Computed values

Q: What does PET-OMat-S (machine-learned potential) give for HfTiSi2O8 (I-4m2)?
A: The Tr(κL)/3 at 300 K is 8.238 W/m·K, the in-plane (⊥ c) lattice thermal conductivity at 300 K is 8.040 W/m·K, the κL along the c axis at 300 K is 8.635 W/m·K and the average κL at 300 K (isotopically pure) is 8.283 W/m·K.

Task: estimate the HSE06 result for tetragonal AuPd2V (P4/mmm, #123) (+0.75% axial strain in the [100] direction) (remark: without LO-TO splitting).
Answer: highest Γ-point phonon frequency 263 1/cm

Q: What does MACE-MPA-0 (machine-learned potential) give for alpha-CTa2 ((11-20) biaxial strain, ε∥ = +1.6%, ε⊥ = 0)?
A: The total energy per atom referenced to zero strain is 14.52 meV per atom and the mean biaxial stress (tension positive) is 10.00 GPa.

Q: What does HSE06 give for monoclinic Co2Fe (C2/c, #15) (remark: doubtful)?
A: The atomic volume is 12.1 Å³ per atom.